Computed values

Cd4 Mg1 S2 Te3 (R3m, no. 160), substitutional Zn impurity at the Cd site (Zn_Cd) (site 3 of 4), x_Zn = 25% by HSE => calculated maximum bandgap in the neighbourhood of the Fermi energy 0.824 eV, calculated gap between the highest occupied and lowest unoccupied levels 0.824 eV
SrPt2GaAl (I-4m2) by TM => average DOS within approximately ±0.2 eV of the Fermi level 0.463 states/eV per atom
RhCo2 (P4/nmm) by r²SCAN => magnetization M 1.48 μB per atom
C1 Fe3 Mg1 (Pm-3m, no. 221) by mBEEF => average DOS within approximately ±0.4 eV of the Fermi level 0.814 states/eV per atom, spin polarization near E_F -55.31 %, largest local spin magnetic moment μ_spin 2.386 Bohr magnetons
Fr2 Se1, film, in (110) orientation,, roughly 15 Å in thickness, outermost Fr sites occupied by K by HSE => ionisation energy 4.10 eV
Al8 Ir2 Rh1 (Immm, no. 71) by SOGGA (remark: doubtful: it includes the strain energy of another functional's geometry) => formation energy from the elements -0.60 eV per atom
Ge1 Si6 Sn1 Sr4 Zn8 (I-42m, no. 121) by PET-OMAD-S (machine-learned potential) => average volume per atom 19.3 A^3/atom
beta1-Cu3Al, substitutional Au impurity at the Al site (Au_Al), 1 of 8 replaced by HSE (remark: doubtful) => substitutional energy 0.73 eV
Au1 Ca3 Ga6 Mg3 Pd5 (C2/m, no. 12), short dopant–dopant distance by MACE-MPA-0 (machine-learned potential) => pair binding energy (negative = bound) -0.024 eV
Pb6 Se3 Sn2 Te5 (Amm2, no. 38), neutral Pb self-interstitial (Pb_i), 32-atom cell, μ_i = μ_i(pure element) by optB88-vdW (remark: doubtful: it includes the strain energy of another functional's geometry) => formation enthalpy 2.95 eV
Al1 Cu5 Pt4 (P-1, no. 2), (001) facet, 11.5 Å slab by HSE => E_vac − E_F 5.00 eV
Al2 Ga1 N3 (C2/m, no. 12), (100) facet, 12.3 Å slab by GGA-PBEsol => EA 2.95 eV